Crystal	Case	Theory	Remark	Distance from B to the nearest host atom [Å]	Coordination number of B
additional B atom in a-Ti35Al15N50	mean over cells, at the most stable site	r2SCAN	a most stable site has a host atom moved to another place, and a lower one may have been missed; a learned potential made the glass	1.47	6